Simulation summary

Calculations on a neutral Zr vacancy (12-fold site) in Zr6FeZn (C2/m) (32-atom cell) with r²SCAN yield a mean outward shift of the defect site's first shell of neighbours of 0.005 Å and a largest shift of a host atom of 0.090 Å.

With GGA-PBEsol, we obtain for Si substituting for Ge in Li2SnGeS4 (Cm) (1 in 4) a calculated widest gap near the Fermi level of 1.787 eV and a calculated gap between filled and empty levels of 1.787 eV.

With HSE, we obtain for Ag2Al (Cm) a density of states within about 0.2 eV of the Fermi level of 0.245 states/eV per atom.

With HSE, we obtain for the (001) surface of KNaZnO2 (C2/c, no. 15) (8.9 Å film) a mean distance to the nearest neighbour of 2.121 Å, a distance between the film's outermost nuclei of 7.309 Å and a shortest distance between two atoms of 1.813 Å.

With PBE0, we obtain for Sc3In2AlN6 (Amm2) a calculated widest gap near the Fermi level of 2.676 eV and a calculated gap between filled and empty levels of 2.676 eV.

With v2-sregTM, we obtain for PtNi2Si3 (R3m, no. 160) a density of states within about 0.4 eV of the Fermi level of 0.413 states/eV per atom.

Calculations on the (10-10) surface of Y3NiGa3Si2 (P-62m, no. 189) (5.9 Å film) with r²SCAN+rVV10 yield a work function of 3.42 eV.

With GGA-PBEsol, we obtain for the (11-20) surface of 4H-Ag (P63/mmc) (4.3 Å film) a surface energy of 1.21 J/m². Experiment gives Ag (Fm-3m) a mean surface energy of 1.13 J/m² (solid-vapor).

With GGA-PBEsol, we obtain for the Br_Te defect in Sc3As2Te (P6_3/mmc, no. 194) (1 in 8) a density of states within about 0.4 eV of the Fermi level of 0.306 states/eV per atom.

With HSE, we obtain for Sr2AuP (R3m) a volume of 32.5 Å³ per atom.

Calculations on the Nb_Zn^{0} defect (site 2 of 3) in Hf4NbZn5 (P4/mmm, no. 123) (40-atom cell, from the pure elements) with PET-OMAD-S (machine-learned potential) yield a formation energy of 0.14 eV.

With r²SCAN, we obtain for the (100) surface of Mg3WRh4 (I4/mmm, no. 139) (4.3 Å film) a work function of 4.03 eV.

With GGA-PBEsol, we obtain for the (101) surface of tetragonal YNbO4 (I41/a) (9.3 Å film) an electron affinity of 2.02 eV.

With LDA, we obtain for the (100) surface of Ni3Sb (I4/mmm, no. 139) (3.7 Å film) (remark: doubtful: it includes the strain energy of another functional's geometry) a surface energy of 1.99 J/m².

With GGA-PBEsol, we obtain for SrInSnH (P3m1, no. 156) an elastic constant C44 of 28.16 GPa, a Poisson's ratio (Hill average) of 0.220, a longitudinal speed of sound in a polycrystal of 3.692 km/s, a transverse speed of sound in a polycrystal of 2.212 km/s and an elastic Debye temperature of 253.8 K.

With N12, we obtain for Sr2Pd3AuGa4 (P-4m2, no. 115) a density of states within about 0.4 eV of the Fermi level of 0.508 states/eV per atom.

With GGA-PBEsol, we obtain for Mg2Ge2Se3Te3 (Cm, no. 8) (remark: doubtful: it relaxed to a cell whose proportions differ from the given one's by over 8%) a density of states within about 0.4 eV of the Fermi level of 0.228 states/eV per atom.

Calculations on Sc4IrCu2In (R-3m, no. 166) with r²SCAN yield a lattice constant a of 4.686 Å and a lattice constant c of 23.04 Å.

With MGGAC, we obtain for Fe (P6/mmm) a density of states within about 0.2 eV of the Fermi level of 0.800 states/eV per atom, a mean Fermi velocity of 3.167 10⁵ m/s, a spin polarisation near the Fermi level of -70.20 % and a largest spin moment on one atom of 2.705 μB. In experiments on Fe (fcc, Fm-3m), the ordered moment is 0.7 μB (for Fe, metastable fcc phase).

Calculations on a neutral Fe vacancy (site 2 of 2) in Fe4PtPd3 (Pmma) (32-atom cell) with GGA-PBEsol yield a density of states within about 0.4 eV of the Fermi level of 0.829 states/eV per atom, a spin polarisation near the Fermi level of -54.92 %, a net spin moment of the cell of 49.22 μB and a largest spin moment on one atom of 3.079 μB.

With GGA-PBEsol, we obtain for YFeB (P4/nmm, no. 129) a volume of 15.6 Å³ per atom.

Calculations on the (001) surface of AuAl (P4/nmm, no. 129) (5.3 Å film) with r²SCAN+D4 yield a work function of 4.48 eV.

Calculations on Sc3MnAl3Si2 (P-62m, no. 189) with HSE (remark: not the ground state) yield a calculated band gap of 0.00 eV.

With r²SCAN, we obtain for Rb2NaMnH6 (P-3m1, no. 164) a formation energy of -0.22 eV per atom.

With r²SCAN, we obtain for the P_O defect (next to 1 Te) in γ-tellurium dioxide (P2_12_12_1, no. 19) (6.25% P) a net spin moment of the cell of 1 μB and a largest spin moment on one atom of 0.529 μB.

With r²SCAN+rVV10, we obtain for Sr2Hg4In2BiSb (Cm) (remark: doubtful: it includes the strain energy of another functional's geometry) a formation energy of -0.43 eV per atom.

With r²SCAN, we obtain for a neutral Cu vacancy in PtPd6Cu (P4/mmm) (32-atom cell, from the pure elements) a formation energy of 1.49 eV.

Calculations on Y2FeRu3As2P2 (C2, no. 5) with r²SCAN yield a formation energy of -0.89 eV per atom.

With GGA-PBEsol, we obtain for Fe substituting for Mn in VMn2Al5 (I4/mmm) (1 in 8) a lattice constant a of 3.805 Å, a lattice constant c of 14.98 Å, a mean distance from the doped site to its 12 nearest neighbours of 2.593 Å and a change in volume per atom of -0.323 %.

Calculations on Mg4Cd3Hg3S2Se8 (Pm, no. 6) with mBJ yield an onset of strong absorption (10 per μm) of 2.732 eV, a reflectance at 589 nm of 19.39 %, a refractive index at 589 nm of 2.547, an extinction coefficient at 589 nm of 0.241, a refractive index at 193 nm of 2.382 and an extinction coefficient at 193 nm of 1.330.

With r²SCAN, we obtain for the Se_I defect (site 4 of 4) in cesium tetraiodoferrate(III) (P2_1/c, no. 14) (1 in 16) (remark: not the ground state) a net spin moment of the cell of 19 μB and a largest spin moment on one atom of 3.775 μB.

Calculations on the (11-20) surface of La2NiCuGe2 (P-6m2) (4.2 Å film) with GGA-PBEsol yield a surface energy of 1.34 J/m².